Calculated properties

When InAs (100) covered by Cr3Si is calculated with r²SCAN, the interfacial energy γ is 1.96 J m-2.